Density, by material and method

### romarchite (SnO)
| source | value | notes |
|---|---|---|
| expt. | 6.4 g/cm³ | tetragonal, PbO (red) type, X-ray |
| expt. | 6.45 g/cm³ | tetragonal, 298 K |
| rev-vdW-DF2 | 6.243 g/cm³ | calculated |
| PBE0 | 6.16 g/cm³ | calculated |
| DFT (PBEsol) | 6.51 g/cm³ | calculated |
| HSE06+D3 | 6.81 g/cm³ | calculated |
| PBE+D3(BJ) | 6.397 g/cm³ | calculated |
| r2SCAN meta-GGA | 6.25 g/cm³ | calculated |
| HSE06 hybrid DFT | 6.17 g/cm³ | calculated |
| DFT (PBE) | 5.9 g/cm³ | calculated |

### CdCl2-type NiBr2
| source | value | notes |
|---|---|---|
| expt. | 5.098 g/cm³ | 300 K |
| expt. | 5.1 g/cm³ | - |
| r2SCAN meta-GGA | 4.89 g/cm³ | calculated |
| r2SCAN+rVV10 | 4.77 g/cm³ | calculated |

### BaMnF4 (Cmc21)
| source | value | notes |
|---|---|---|
| expt. | 4.634 g/cm³ | orthorhombic, single crystal, 298 K, X-ray lattice constants |
| expt. | 4.59 g/cm³ | - |
| expt. | 4.72 g/cm³ | orthorhombic, direct measurement |
| r2SCAN+rVV10 | 4.79 g/cm³ | calculated |
| r2SCAN+U+rVV10 | 4.76 g/cm³ | calculated |
| r2SCAN meta-GGA | 4.68 g/cm³ | calculated |
| r2SCAN+U | 4.66 g/cm³ | calculated |
| DFT (PBE) | 4.49 g/cm³ | calculated |

### K2O2 (Cmce)
| source | value | notes |
|---|---|---|
| expt. | 2.4 g/cm³ | - |
| HSE06 hybrid DFT | 2.39 g/cm³ | calculated |
| r2SCAN meta-GGA | 2.44 g/cm³ | calculated |
| r2SCAN+rVV10 | 2.48 g/cm³ | calculated |
| DFT (PBE) | 2.32 g/cm³ | calculated |